formula; case; method; remark; mixing energy relative to isostructural VReS4 and VReSe4 sheets [meV/atom]
ReS3SeV; two-dimensional structure; HSE06; doubtful: it includes the strain energy of another functional's geometry; 3.408